Simulation summary

* Ho2BeAl2B7 (Amm2, No. 38): a learned potential, on a structure that the potential relaxed and DFT didn't V_MLIP (MLIP-relaxed geometry, not DFT-relaxed) 10.34 Å³ per atom, MLFF formation energy E_form of the MLFF-optimised structure without DFT re-optimisation -0.468 eV per atom, MLP-predicted formation energy with respect to competing phases for a structure relaxed by the MLP only, without DFT 37 meV atom⁻¹
* LaZnSb2 (P21/c, No. 14): a learned potential, on a structure that the potential relaxed and DFT didn't V_MLIP (MLIP-relaxed geometry, not DFT-relaxed) 26.36 Å³ per atom, MLFF formation energy E_form of the MLFF-optimised structure without DFT re-optimisation -0.817 eV per atom, MLP-predicted formation energy with respect to competing phases for a structure relaxed by the MLP only, without DFT -6 meV atom⁻¹
* Sc2VN3 (P63/mmc, No. 194): a learned potential, on a structure that the potential relaxed and DFT didn't V_MLIP (MLIP-relaxed geometry, not DFT-relaxed) 10.17 Å³ per atom, MLFF formation energy E_form of the MLFF-optimised structure without DFT re-optimisation -1.750 eV per atom, MLP-predicted formation energy with respect to competing phases for a structure relaxed by the MLP only, without DFT 66 meV atom⁻¹
* In2Sn (P-3m1, No. 164): a learned potential, on a structure that the potential relaxed and DFT didn't V_MLIP (MLIP-relaxed geometry, not DFT-relaxed) 25.89 Å³ per atom, MLFF formation energy E_form of the MLFF-optimised structure without DFT re-optimisation 0.030 eV per atom, MLP-predicted formation energy with respect to competing phases for a structure relaxed by the MLP only, without DFT 30 meV atom⁻¹
* Li2Pd2H3 (Cmmm): a learned potential, on a structure that the potential relaxed and DFT didn't V_MLIP (MLIP-relaxed geometry, not DFT-relaxed) 8.46 Å³ per atom, MLFF formation energy E_form of the MLFF-optimised structure without DFT re-optimisation -0.350 eV per atom, MLP-predicted formation energy with respect to competing phases for a structure relaxed by the MLP only, without DFT 20 meV atom⁻¹
* GaSi2 (R-3m, No. 166): a learned potential, on a structure that the potential relaxed and DFT didn't V_MLIP (MLIP-relaxed geometry, not DFT-relaxed) 20.77 Å³ per atom, MLFF formation energy E_form of the MLFF-optimised structure without DFT re-optimisation 0.105 eV per atom, MLP-predicted formation energy with respect to competing phases for a structure relaxed by the MLP only, without DFT 105 meV atom⁻¹
* Li6BiTe2 (P-3m1, No. 164): a learned potential, on a structure that the potential relaxed and DFT didn't V_MLIP (MLIP-relaxed geometry, not DFT-relaxed) 23.01 Å³ per atom, MLFF formation energy E_form of the MLFF-optimised structure without DFT re-optimisation -0.941 eV per atom, MLP-predicted formation energy with respect to competing phases for a structure relaxed by the MLP only, without DFT 60 meV atom⁻¹
* WAl (P4/nmm, No. 129): a learned potential, on a structure that the potential relaxed and DFT didn't V_MLIP (MLIP-relaxed geometry, not DFT-relaxed) 15.26 Å³ per atom, MLFF formation energy E_form of the MLFF-optimised structure without DFT re-optimisation -0.094 eV per atom, MLP-predicted formation energy with respect to competing phases for a structure relaxed by the MLP only, without DFT 27 meV atom⁻¹
* Li4RuGa2 (R-3m): a learned potential, on a structure that the potential relaxed and DFT didn't V_MLIP (MLIP-relaxed geometry, not DFT-relaxed) 14.43 Å³ per atom, MLFF formation energy E_form of the MLFF-optimised structure without DFT re-optimisation -0.210 eV per atom, MLP-predicted formation energy with respect to competing phases for a structure relaxed by the MLP only, without DFT 48 meV atom⁻¹
* W3Si5Bi (P4/nmm, No. 129): a learned potential, on a structure that the potential relaxed and DFT didn't V_MLIP (MLIP-relaxed geometry, not DFT-relaxed) 15.31 Å³ per atom, MLFF formation energy E_form of the MLFF-optimised structure without DFT re-optimisation -0.155 eV per atom, MLP-predicted formation energy with respect to competing phases for a structure relaxed by the MLP only, without DFT 94 meV atom⁻¹
* LiNbIrTl (F-43m, No. 216): a learned potential, on a structure that the potential relaxed and DFT didn't V_MLIP (MLIP-relaxed geometry, not DFT-relaxed) 15.93 Å³ per atom, MLFF formation energy E_form of the MLFF-optimised structure without DFT re-optimisation -0.247 eV per atom, MLP-predicted formation energy with respect to competing phases for a structure relaxed by the MLP only, without DFT 187 meV atom⁻¹
* Eu2Cu9In8 (R-3m, No. 166): a learned potential, on a structure that the potential relaxed and DFT didn't V_MLIP (MLIP-relaxed geometry, not DFT-relaxed) 18.04 Å³ per atom, MLFF formation energy E_form of the MLFF-optimised structure without DFT re-optimisation -0.202 eV per atom, MLP-predicted formation energy with respect to competing phases for a structure relaxed by the MLP only, without DFT 36 meV atom⁻¹
* PrBe2Zn2Al (Cmmm, No. 65): a learned potential, on a structure that the potential relaxed and DFT didn't V_MLIP (MLIP-relaxed geometry, not DFT-relaxed) 15.66 Å³ per atom, MLFF formation energy E_form of the MLFF-optimised structure without DFT re-optimisation -0.168 eV per atom, MLP-predicted formation energy with respect to competing phases for a structure relaxed by the MLP only, without DFT 140 meV atom⁻¹
* CuZn2Al3 (P4/mmm, No. 123): a learned potential, on a structure that the potential relaxed and DFT didn't V_MLIP (MLIP-relaxed geometry, not DFT-relaxed) 15.02 Å³ per atom, MLFF formation energy E_form of the MLFF-optimised structure without DFT re-optimisation -0.008 eV per atom, MLP-predicted formation energy with respect to competing phases for a structure relaxed by the MLP only, without DFT 69 meV atom⁻¹
* BaSrSb2 (Ibam, No. 72): a learned potential, on a structure that the potential relaxed and DFT didn't V_MLIP (MLIP-relaxed geometry, not DFT-relaxed) 33.73 Å³ per atom, MLFF formation energy E_form of the MLFF-optimised structure without DFT re-optimisation -1.039 eV per atom, MLP-predicted formation energy with respect to competing phases for a structure relaxed by the MLP only, without DFT 110 meV atom⁻¹
* Pd7Ga2O10 (P2/m, No. 10): a learned potential, on a structure that the potential relaxed and DFT didn't V_MLIP (MLIP-relaxed geometry, not DFT-relaxed) 11.68 Å³ per atom, MLFF formation energy E_form of the MLFF-optimised structure without DFT re-optimisation -0.995 eV per atom, MLP-predicted formation energy with respect to competing phases for a structure relaxed by the MLP only, without DFT 39 meV atom⁻¹
* Ba3Be2ZrO6S (Fd-3m, No. 227): a learned potential, on a structure that the potential relaxed and DFT didn't V_MLIP (MLIP-relaxed geometry, not DFT-relaxed) 18.39 Å³ per atom, MLFF formation energy E_form of the MLFF-optimised structure without DFT re-optimisation -3.155 eV per atom, MLP-predicted formation energy with respect to competing phases for a structure relaxed by the MLP only, without DFT 67 meV atom⁻¹
* Li2Pd5CuH7 (P4/mmm, No. 123): a learned potential, on a structure that the potential relaxed and DFT didn't V_MLIP (MLIP-relaxed geometry, not DFT-relaxed) 8.28 Å³ per atom, MLFF formation energy E_form of the MLFF-optimised structure without DFT re-optimisation -0.181 eV per atom, MLP-predicted formation energy with respect to competing phases for a structure relaxed by the MLP only, without DFT 51 meV atom⁻¹
* Sr2NbWO5N (Pmmm, No. 47): a learned potential, on a structure that the potential relaxed and DFT didn't V_MLIP (MLIP-relaxed geometry, not DFT-relaxed) 12.68 Å³ per atom, MLFF formation energy E_form of the MLFF-optimised structure without DFT re-optimisation -2.603 eV per atom, MLP-predicted formation energy with respect to competing phases for a structure relaxed by the MLP only, without DFT 71 meV atom⁻¹
* Al4SiSe3 (P-3m1, No. 164): a learned potential, on a structure that the potential relaxed and DFT didn't V_MLIP (MLIP-relaxed geometry, not DFT-relaxed) 23.29 Å³ per atom, MLFF formation energy E_form of the MLFF-optimised structure without DFT re-optimisation -0.542 eV per atom, MLP-predicted formation energy with respect to competing phases for a structure relaxed by the MLP only, without DFT 131 meV atom⁻¹
* SrNi9 (P-3, No. 147): a learned potential, on a structure that the potential relaxed and DFT didn't V_MLIP (MLIP-relaxed geometry, not DFT-relaxed) 14.92 Å³ per atom, MLFF formation energy E_form of the MLFF-optimised structure without DFT re-optimisation 0.032 eV per atom, MLP-predicted formation energy with respect to competing phases for a structure relaxed by the MLP only, without DFT 45 meV atom⁻¹
* GaBAs2 (I-42d): a learned potential, on a structure that the potential relaxed and DFT didn't V_MLIP (MLIP-relaxed geometry, not DFT-relaxed) 17.53 Å³ per atom, MLFF formation energy E_form of the MLFF-optimised structure without DFT re-optimisation -0.199 eV per atom, MLP-predicted formation energy with respect to competing phases for a structure relaxed by the MLP only, without DFT 106 meV atom⁻¹
* Ir4Si3Sb (Cmc21, No. 36): a learned potential, on a structure that the potential relaxed and DFT didn't V_MLIP (MLIP-relaxed geometry, not DFT-relaxed) 15.17 Å³ per atom, MLFF formation energy E_form of the MLFF-optimised structure without DFT re-optimisation -0.553 eV per atom, MLP-predicted formation energy with respect to competing phases for a structure relaxed by the MLP only, without DFT 48 meV atom⁻¹
* BaInSi5 (Pnma): a learned potential, on a structure that the potential relaxed and DFT didn't V_MLIP (MLIP-relaxed geometry, not DFT-relaxed) 21.77 Å³ per atom, MLFF formation energy E_form of the MLFF-optimised structure without DFT re-optimisation -0.130 eV per atom, MLP-predicted formation energy with respect to competing phases for a structure relaxed by the MLP only, without DFT 85 meV atom⁻¹
* Ca2TaBN4 (I-4): a learned potential, on a structure that the potential relaxed and DFT didn't V_MLIP (MLIP-relaxed geometry, not DFT-relaxed) 12.70 Å³ per atom, MLFF formation energy E_form of the MLFF-optimised structure without DFT re-optimisation -0.997 eV per atom, MLP-predicted formation energy with respect to competing phases for a structure relaxed by the MLP only, without DFT 328 meV atom⁻¹
* KNaSnSi3As6 (P21, No. 4): a learned potential, on a structure that the potential relaxed and DFT didn't V_MLIP (MLIP-relaxed geometry, not DFT-relaxed) 24.43 Å³ per atom, MLFF formation energy E_form of the MLFF-optimised structure without DFT re-optimisation -0.129 eV per atom, MLP-predicted formation energy with respect to competing phases for a structure relaxed by the MLP only, without DFT 150 meV atom⁻¹
* Na2TaN2 (P-3m1, No. 164): a learned potential, on a structure that the potential relaxed and DFT didn't V_MLIP (MLIP-relaxed geometry, not DFT-relaxed) 15.08 Å³ per atom, MLFF formation energy E_form of the MLFF-optimised structure without DFT re-optimisation -0.710 eV per atom, MLP-predicted formation energy with respect to competing phases for a structure relaxed by the MLP only, without DFT 70 meV atom⁻¹
* MoZn2 (I4/mmm, No. 139): a learned potential, on a structure that the potential relaxed and DFT didn't V_MLIP (MLIP-relaxed geometry, not DFT-relaxed) 14.57 Å³ per atom, MLFF formation energy E_form of the MLFF-optimised structure without DFT re-optimisation 0.090 eV per atom, MLP-predicted formation energy with respect to competing phases for a structure relaxed by the MLP only, without DFT 142 meV atom⁻¹
* YZr3In2 (P4/mmm, No. 123): a learned potential, on a structure that the potential relaxed and DFT didn't V_MLIP (MLIP-relaxed geometry, not DFT-relaxed) 23.42 Å³ per atom, MLFF formation energy E_form of the MLFF-optimised structure without DFT re-optimisation -0.319 eV per atom, MLP-predicted formation energy with respect to competing phases for a structure relaxed by the MLP only, without DFT 73 meV atom⁻¹
* Pr2HfTe4F2 (Pnnm, No. 58): a learned potential, on a structure that the potential relaxed and DFT didn't V_MLIP (MLIP-relaxed geometry, not DFT-relaxed) 25.60 Å³ per atom, MLFF formation energy E_form of the MLFF-optimised structure without DFT re-optimisation -2.172 eV per atom, MLP-predicted formation energy with respect to competing phases for a structure relaxed by the MLP only, without DFT 100 meV atom⁻¹
* NiCu2Zn3Al2 (R-3m, No. 166): a learned potential, on a structure that the potential relaxed and DFT didn't V_MLIP (MLIP-relaxed geometry, not DFT-relaxed) 14.74 Å³ per atom, MLFF formation energy E_form of the MLFF-optimised structure without DFT re-optimisation -0.141 eV per atom, MLP-predicted formation energy with respect to competing phases for a structure relaxed by the MLP only, without DFT 145 meV atom⁻¹
* AuRhTe3 (R3m): a learned potential, on a structure that the potential relaxed and DFT didn't V_MLIP (MLIP-relaxed geometry, not DFT-relaxed) 23.40 Å³ per atom, MLFF formation energy E_form of the MLFF-optimised structure without DFT re-optimisation -0.137 eV per atom, MLP-predicted formation energy with respect to competing phases for a structure relaxed by the MLP only, without DFT 185 meV atom⁻¹